{"compound": "Mn₂Pd₉Br", "space_group": "P-4m2, No. 115", "method": "r2SCAN meta-GGA", "remark": "the magnetic order is undecided", "magnetic moment [μB/atom]": 0.00}
{"compound": "Sr5Te2S3", "space_group": "R-3m", "system": "compare: mixture", "method": "DFT (PBEsol)", "volume in PBEsol [Å³ per atom]": 30.11, "formation energy in PBEsol [eV per atom]": -1.982}